- BaGa5, (10-10) film, thickness: approx. 8 Å: DFT-PBEsol calculated bandgap 0.00 eV
- perovskite CaNbO3, (001)-oriented surface, film 8.2 angstroms in thickness: DFT-HSE06 electronic density of states near the Fermi level (within about 0.2 eV) 0.287 states/eV per atom
- FeCo2Pt5Ni2 in P2/m: DFT-HSE06 (remark: doubtful: it includes the strain energy of another functional's geometry) formation energy per atom -0.41 eV/atom
- TiNb in I4/mmm, (110)-oriented surface, film 4.9 angstroms in thickness: DFT-HSE06 work function 3.44 eV
- SnS in P212121, (010) surface, 8.9 Å film: HISS (remark: doubtful: it includes the strain energy of another functional's geometry) surface formation energy 0.25 J/m²
- Li2BeSiTe4 in I-4, Na substituting for Li (site 1 of 2), 1 in 8: DFT-r2SCAN ΔE_sub 0.43 eV
- PdSe6I2 in P-1, sheet, thickness of 3 layers: rVV10 (remark: doubtful) me* 4.26 m_e
- BaFeTeO6 in P312, (11-20)-oriented surface, film 10.2 angstroms in thickness: DFT-r2SCAN (remark: doubtful) maximum local spin moment 3.231 μB
- V5Ge in Cmmm: SG4 (remark: doubtful: it includes the strain energy of another functional's geometry) formation energy per atom -0.23 eV/atom
- LiFeCl4 in I-4: DFT-r2SCAN formation energy per atom -1.41 eV/atom
- Rh2Ge, (100) film, about 11 Å thick, with gold in place of the outermost rhodium: DFT-r2SCAN electronic density of states near the Fermi level (within about 0.2 eV) 0.707 states/eV per atom
- HfZrAuAg in P4mm, (110) surface, 12.2 Å film: DFT-r2SCAN surface formation energy 1.63 J/m²
- Ti6V6CrCu2 in Fmmm: DFT-HSE06 electronic density of states near the Fermi level (within about 0.4 eV) 0.856 states/eV per atom, ΔH_mix relative to Ti2V2Cu (I4/mmm) and Ti2V2Cr (I4/mmm) 11.88 meV per atom
- AuGaTe3 in P-1, (010)-oriented surface, film 19.2 angstroms in thickness: DFT-PBEsol (remark: doubtful: the gap is so narrow that the bands may be crossed or inverted) calculated bandgap 0.06 eV
- Ag4In in R-3m: DFT-HSE06 (remark: doubtful: it includes the strain energy of another functional's geometry) formation energy per atom 0.02 eV/atom
- RuCoNi2 in P-6m2: WC net magnetization 0.67 μB per atom
- Nb3Ge2 in P4/mbm: r2SCAN+D3(BJ) calculated bandgap 0.00 eV
- WPt3 in P63/mmc, (0001)-oriented surface, film 9.2 angstroms in thickness: DFT (LDA) electronic density of states near the Fermi level (within about 0.2 eV) 0.595 states/eV per atom
- Hf2ZrTaS8 in C2/m: MACE-MPA-0 (machine-learned potential) (remark: doubtful: it includes the strain energy of another functional's geometry) formation energy per atom -1.41 eV/atom
- ZrGe3 in Cmcm, (001)-oriented surface, film 7.6 angstroms in thickness: r2SCAN+SOC work function 4.36 eV
- W3Cr in Fm-3m: vdW-DF-cx calculated bandgap 0.00 eV
- PuIn in P4/mmm: DFT-PBEsol net magnetization 2.84 μB per atom
- RhAu2Zn3 in P4/mmm: PET-OMat-S (machine-learned potential) minimum optical phonon frequency ω_min at the Γ point (imaginary modes negative) 45.57 cm-1
- Nb6Mo5Ru in Immm: MACE-MPA-0 (machine-learned potential) (remark: without LO-TO splitting) highest Γ-point phonon frequency 245 cm-1